DFT results

Calculations on Mo (Im-3m) with DFT (PBE) yield a unit-cell parameter a of 3.159 angstrom, a density of 10.11 g/cm^3 and a mean distance to the closest neighbouring atom of 2.736 angstrom. As measured, Mo (Im-3m) has a = 3.147 Å (powder, 298 K, X-ray diffraction) and a density of 10.2 g/cm³ (cubic).
With DFT (PBEsol), we obtain for Zr2NO (R-3m) a unit-cell parameter a of 3.223 angstrom, a c-axis length of 15.79 angstrom, a density of 7.451 g/cm^3 and a mean distance to the closest neighbouring atom of 2.253 angstrom.
Calculations on the magnesium iron oxide MgFeO3 (R-3) with DFT (PBEsol) yield a unit-cell parameter a of 4.900 angstrom, a c-axis length of 13.57 angstrom, a density of 4.525 g/cm^3, a mean distance to the closest neighbouring atom of 1.896 angstrom, a shortest center-to-vertex distance in the Fe coordination polyhedron of 1.868 angstrom and a longest Fe bond length in the first coordination shell of 1.877 angstrom.
Calculations on the strontium titanium niobium oxide Sr2TiNbO6 (P4/mmm) (-2.4% [001] uniaxial strain) with DFT (PBEsol) yield a unit-cell parameter a of 3.983 angstrom, a c-axis length of 7.726 angstrom, a density of 5.581 g/cm^3, a mean distance to the closest neighbouring atom of 2.105 angstrom, a shortest center-to-vertex distance in the Nb coordination polyhedron of 1.950 angstrom and a longest Nb bond length in the first coordination shell of 1.992 angstrom.
With PBE+U, we obtain for Sr2MnAs2O9 (C2/c) a unit-cell parameter a of 7.569 angstrom, a lattice constant b of 16.39 angstrom, a c-axis length of 6.967 angstrom and an interaxial angle β in the conventional cell of 120.7 °.
With DFT (PBEsol), we obtain for Ge7Si (C2/m) a unit-cell parameter a of 11.28 angstrom, a lattice constant b of 7.995 angstrom, a c-axis length of 8.004 angstrom, a density of 4.936 g/cm^3, a mean distance to the closest neighbouring atom of 2.427 angstrom and an interaxial angle β in the conventional cell of 90.00 °.
Calculations on the manganese platinum nitride Mn3PtN (P-4m2) ((001) plane strained biaxially by -1.2%) with DFT (PBEsol) yield a unit-cell parameter a of 3.805 angstrom, a c-axis length of 3.844 angstrom, a density of 11.16 g/cm^3, a mean distance to the closest neighbouring atom of 2.053 angstrom, a shortest center-to-vertex distance in the N coordination polyhedron of 1.906 angstrom and a longest N bond length in the first coordination shell of 1.922 angstrom.
With DFT (PBEsol), we obtain for the indium scandium aluminum nitride In4ScAlN6 (P3m1) (20 GPa) a unit-cell parameter a of 3.332 angstrom, a c-axis length of 16.14 angstrom, a density of 6.585 g/cm^3, a mean distance to the closest neighbouring atom of 1.999 angstrom, a shortest center-to-vertex distance in the In coordination polyhedron of 2.057 angstrom and a longest In bond length in the first coordination shell of 2.110 angstrom.
Calculations on Mg2SSe (P3m1) with DFT (PBE) yield a unit-cell parameter a of 4.138 angstrom, a c-axis length of 13.44 angstrom, a density of 2.660 g/cm^3 and a mean distance to the closest neighbouring atom of 2.505 angstrom.
Calculations on HfGeO4 (P-4m2) with DFT (PBE) yield a unit-cell parameter a of 3.454 angstrom, a c-axis length of 5.458 angstrom, a density of 8.038 g/cm^3 and a mean distance to the closest neighbouring atom of 1.954 angstrom.
Calculations on the barium strontium zirconium oxide BaSrZr2O6 (P4/mmm) (6 GPa) with DFT (PBE) yield a unit-cell parameter a of 4.154 angstrom, a c-axis length of 8.307 angstrom, a density of 5.831 g/cm^3, a mean distance to the closest neighbouring atom of 2.239 angstrom, a shortest center-to-vertex distance in the Zr coordination polyhedron of 2.049 angstrom and a longest Zr bond length in the first coordination shell of 2.104 angstrom.
With DFT (PBEsol), we obtain for the indium gallium magnesium oxide InGaMgO4 (R3m) a unit-cell parameter a of 3.345 angstrom, a c-axis length of 25.30 angstrom, a density of 5.542 g/cm^3 and a mean distance to the closest neighbouring atom of 1.988 angstrom.